Calculated properties

| Formula | Symmetry | Case | Method | Result |
|---|---|---|---|---|
| TiNb | I4/mmm, no. 139 | (110) surface, 11.4 Å film | DFT-r2SCAN | calculated Eg 0.00 eV |
| Na2TiNi2S4 | P-1 | - | DFT-PBEsol | DOS within ~0.4 eV of EF 0.618 states/eV per atom |
| MoAl | Fd-3m, no. 227 | zinc atom occupying an aluminum lattice site (Zn_Al), 1 in 16 | r²SCAN+SOC | DOS within ~0.4 eV of EF 0.370 states/eV per atom |
| Pd₄In₃Al | R3, no. 146 | zinc atom occupying an indium lattice site (Zn_In), 1 in 12 | SG4 | DOS within ~0.4 eV of EF 0.353 states/eV per atom |